formula; case; theory; remark; result
Si(100)-(2×1):H,NH2 with one of each on every dimer and all NH2 along the same edge of the row; "F atom (bonded to Si; 1.6 Å above the adsorbate-free surface's top heavy atom) of intact adsorbed SiF4, θ = 0.85 nm⁻²"; HSE06 ΔSCF on r2SCAN+rVV10 geometries; not checked against measurements; chemical shift ΔE_b of the fluorine 1s binding energy relative to fluorine bonded to silicon in SiF4 vapour -4.47 eV
pristine RuAl(110); "F atom (bonded to Ta, and to Ru of the surface; one of 2 alike) of intact adsorbed TaF5, θ = 1.00 nm⁻²"; PBEsol ΔSCF on r2SCAN+rVV10 geometries; not checked against measurements; ΔE_B(F 1s) + Φ(adsorbate-free surface), relative to the average over 5 F bonded to Ta in gaseous TaF5 -3.88 eV